First-principles data

* α-cristobalite SiO2(101) with single silanols (one OH per surface Si) at 4.9 per nm², reaction Sn-O-H* + Hf(NMe2)4 → Sn-O-Hf(NMe2)3* + HNMe2 (next cycle's ligand exchange; following O-H* + SnCl4 → O-SnCl3* + HCl and then O-SnCl3* + H2O → O-SnCl2(OH)* + HCl and then O-SnCl2(OH)* + H2O → O-SnCl(OH)2* + HCl and then O-SnCl(OH)2* + H2O → O-Sn(OH)3* + HCl; the grafted Sn is bonded to one O and one OH of the surface), 1.63 nm² surface cell: RPBE//r2SCAN+rVV10 (remark: not checked against measurements; other bonds change too) reaction energy (from the separated reactants to the separated products) -0.48 eV, reaction energy (from the separated reactants to the adsorbed products, before desorption) -0.96 eV, desorption energy of the gaseous product 0.48 eV
* CO adsorbed on the Si-terminated (112) surface of tetragonal WSi2: optB88-vdW//rev-vdW-DF2 (remark: the same calculation in rev-vdW-DF2 missed its lab check on binding energies) harmonic free energy of adsorption at 10 Pa (200 °C) 0.35 eV, harmonic free energy of adsorption at 10 Pa (300 °C) 0.59 eV, harmonic free energy of adsorption at 10 Pa (400 °C) 0.82 eV
* SiCl4 adsorbate on a clean GaN(10-10) substrate, molecular adsorption, coverage 1.01 nm⁻²: RPBE-D3//r2SCAN+rVV10 (remark: not checked against measurements; at best metastable, as a reacted form is lower in r2SCAN+rVV10) adsorption energy (negative if bound) -0.57 eV
* aqueous-phase scission of the Si-O linkage by HF in the Si(CH3)2(OH)-OH cluster representing a low-κ SiCOH dielectric, 3 extra explicit H2O, [etchant] = 1 M, associative pathway: ωB97M-V/C-PCM//B3LYP-D4 (remark: this method missed its lab check) Gibbs energy of the reactant complex relative to the separated reactants (25 °C) 17.8 kJ/mol, Gibbs energy of the first transition state relative to the separated reactants (Si-F forms and 3 H transfers, 25 °C) 96.5 kJ/mol, Gibbs energy of the intermediate relative to the separated reactants (adduct, 25 °C) 87.9 kJ/mol, Gibbs energy of the product complex relative to the separated reactants (25 °C) -6.6 kJ/mol
* monoclinic ZrO2, magnesium substituting for zirconium (MgZr), charge -1, spin 1/2, about C1 symmetry, nucleus: Mg with 6 O at 2.02 to 2.23 Å, part of the defect, 2.18 Å from the atom with the most spin: r2SCAN on HSE06 geometries (remark: this charge is never the stable one) quadrupole coupling eQVzz/h of ²⁵Mg 4.78 MHz, net spin on the atom (in its Voronoi cell) -0.004 electrons
* 2H-AlN, cobalt substituting for aluminum (CoAl): r2SCAN meta-GGA Bader charge of the Co atom (defect charge +2) 1.33 e, Bader charge of the Co atom (defect charge 0) 1.34 e, Bader charge of the Co atom (defect charge -1) 1.08 e, Bader charge of the Co atom (defect charge -2) 0.64 e
* second transition state in the aqueous cleavage of the Si-N bond of Si(NH2)3-NH2 (a cluster model of silicon nitride) by two HF, 3 further explicit waters, etchant at 1 mol/L, its parts already together, associative path; at this point: 2 H transfers: ωB97M-V/SMD//B3LYP-D4 Si-N Wiberg bond order (bond to the leaving group) 0.43, intrinsic atomic orbital charge on the central Si 1.76 e, intrinsic atomic orbital charge on the leaving N -0.78 e
* InGaZnO4 in the amorphous phase, O atom (bonded to 1 In, 1 Ga and 1 Zn; 2.72 Å from the defect) at an O vacancy (charge +2; the missing O was bonded to 2 In, 1 Ga and 1 Zn; nearest metals Zn at 2.5 Å, In at 2.5 Å, Ga at 2.7 Å, In at 2.8 Å and Zn at 3.1 Å): r2SCAN meta-GGA (remark: such values missed their lab check; a learned potential made the glass) quadrupole coupling C_Q of ¹⁷O 4.92 MHz, field-gradient asymmetry η 0.20
* the reaction BH2* → BH* + H* on Mo(111): r2SCAN+rVV10//rev-vdW-DF2 (remark: not checked against measurements) reaction energy (each species adsorbed separately) 0.10 eV
* H-for-O substitution in a monoclinic ZrO2(010) stack with TiN(001) electrodes on both sides, distance to the outermost electrode plane 1.8 Å, interface 1, neighbours: 1 Ti, 2 Zr, sheet density 9.2×10¹³ cm⁻²: HSE06 hybrid DFT (remark: one site in one model; only its sign was checked against measurements) shift of the electron barrier (positive if the effective work function rises) -0.09 eV
* Rh (Fm-3m, No. 225), carbon in an interstitial position (C_i), P_CH4 = P_H2 = 1 bar, solid solution only, compounds not considered: PBEsol on rescaled r2SCAN geometries (remark: the same calculation in r2SCAN missed its lab check on heats of solution) log10 of the solubility in C atoms per host atom (100 °C) -20.0, log10 of the solubility in C atoms per host atom (400 °C) -8.7, log10 of the solubility in C atoms per host atom (800 °C) -3.3
* the reaction NbI5* + SiI3* → NbI4* + SiI4* on Si-terminated NbSi2(10-12): harmonic transition-state theory on optB88-vdW//rev-vdW-DF2 (remark: the same calculation in rev-vdW-DF2 missed its lab check on barriers; close to its periodic image, so may depend on the cell's size; further bonds break past the saddle) log10 of the forward rate constant in s⁻¹ (200 °C, per site at unit coverages) 7.2, log10 of the forward rate constant in s⁻¹ (300 °C, per site at unit coverages) 8.2, log10 of the forward rate constant in s⁻¹ (400 °C, per site at unit coverages) 8.9
* Al0.67Sc0.33N, layered hexagonal, buckling suppressed by constraint, B dopant on 16.7% of cation sites, film constrained in plane to the (0001) net of the wurtzite phase, equibiaxial strain +3%, alloy modeled by one Al24Sc16B8N48 SQS: r2SCAN+rVV10 volume per cation site 21.90 Å³, c/a ratio 1.389, mean in-plane stress (positive if tensile) 0.8 GPa
* antipolar orthorhombic (Pbca) ZrO2 co-doped with 3.12 cat.% Sc and 3.12 cat.% Nb, fully relaxed, single Zr30ScNbO64 SQS: r2SCAN meta-GGA (remark: not checked against measurements) shortest edge of the pseudocubic cell 5.037 Å, middle edge of the pseudocubic cell 5.092 Å, longest edge of the pseudocubic cell 5.262 Å
* an isolated pair of neutral K and Zn atoms, lowest electronic state found, relative to the separate atoms: scalar-relativistic CCSD(T) (remark: not checked against measurements) interaction energy (0.2 Å apart) 10645.7 eV, interaction energy (0.25 Å apart) 6533.0 eV, interaction energy (0.3 Å apart) 4202.4 eV, interaction energy (0.35 Å apart) 2843.5 eV, interaction energy (0.4 Å apart) 2016.8 eV, interaction energy (0.45 Å apart) 1481.4 eV
* vapor-phase conversion of RhCl(CO)2 and AlH3 into RhH(CO)2 and AlH2Cl by exchange of ligands: transition-state theory with Eckart tunneling on ωB97M-V//ωB97X-D3(BJ) (remark: not checked against measurements; in ωB97M-V at 300 °C it's limited by collisions, so only an upper bound; overstated, as the saddle lies below the reactants; the pair may be trapped as a complex) log10 of the rate constant in cm³ molecule⁻¹ s⁻¹ (100 °C, high-pressure limit) -9.4, log10 of the rate constant in cm³ molecule⁻¹ s⁻¹ (200 °C, high-pressure limit) -9.3, log10 of the rate constant in cm³ molecule⁻¹ s⁻¹ (300 °C, high-pressure limit) -9.3, log10 of the rate constant in cm³ molecule⁻¹ s⁻¹ (400 °C, high-pressure limit) -9.2
* Si(111) with one H on each top Si atom, etch step (*Si)GeH3 + HF(g) → *SiH + GeH3F(g) (HF breaking the last Ge-Si back bond), 1.15 nm² surface cell: ωB97M-V//r2SCAN+rVV10 with a CCSD(T) cluster correction (remark: not checked against measurements) adsorption energy before reaction (negative if bound) -0.12 eV, reaction energy (from the separated reactants to the separated products) 0.06 eV, reaction energy (from the separated reactants to the adsorbed products, before desorption) -0.08 eV, desorption energy of the gaseous product 0.14 eV
* scandium- and fluorine-doped TiO2 anatase (2 Sc in place of titanium and 2 F in place of oxygen in 8 formula units), most stable of the configurations tested, unstressed: DFT-LDA (remark: the same calculation in r2SCAN+rVV10 missed its lab check; these methods wrongly put other TiO2 phases below rutile) energy relative to the rutile phase 18.4 meV per formula unit
* Li2AuBi (F-43m, No. 216), crystal structure from r2SCAN: LAK + Boltzmann transport with a constant mean free path (remark: the same calculation in r2SCAN missed its lab check; the lattice has imaginary phonons at 295 K in one or more functionals) apparent carrier density from the size of the mean Hall coefficient at 295 K 0.730 ×10²² cm⁻³, Hall mobility at 295 K per nm of mean free path 2.13 cm²/(V s)
* second transition state for Si–O bond cleavage in Si(OH)2F-OSiH3 (SiO2 cluster model) by HF in aqueous solution, 3 further explicit waters, etchant at 1 mol/L, associative path; at this point: H transfer: ωB97M-V/SMD//B3LYP-D4 Si-O Wiberg bond order (bond to the leaving group) 0.45, intrinsic atomic orbital charge on the central Si 1.97 e, intrinsic atomic orbital charge on the leaving O -0.91 e
* the gas-phase dissociative electron attachment e⁻ + WCl3Br → WCl3⁻ + Br: r2SCAN-D4//ωB97X-D3(BJ) (remark: not checked against measurements) thermochemical threshold energy at 0 K 1.70 eV
* otherwise H-covered diamond(111), reaction C2H2(g) → C2H2* (addition to dangling bonds; one C atom bonds to the bare site) at a bare C atom, a neighbouring C bears H, 0.88 nm² cell: r2SCAN+rVV10 C-C distance at the transition state (a bond that the reaction forms) 2.36 Å, lower bound on the transition state's imaginary frequency 287 cm-1
* fragmentation of adsorbed CoH(PF3)4 into CoH(PF3)3 and PF3 adspecies on Si-terminated CoSi2(111): harmonic transition-state theory on RPBE//rev-vdW-DF2 (remark: the reactant is unbound in this method, so this means little) log10 of the forward rate constant in s⁻¹ (200 °C) -4.8, log10 of the forward rate constant in s⁻¹ (300 °C) -1.5, log10 of the forward rate constant in s⁻¹ (400 °C) 0.8
* Al3Ta (I4/mmm, No. 139), interstitial tantalum (Ta_i), Al3Ti-type structure: r2SCAN + transition-state theory with r2SCAN vibrations (remark: this method missed its lab check on diffusion in compounds; its lowest form is Ta on Al's site plus Al interstitial) log10 of the defect's own diffusion coefficient in cm²/s at 300 °C (along c) -22.4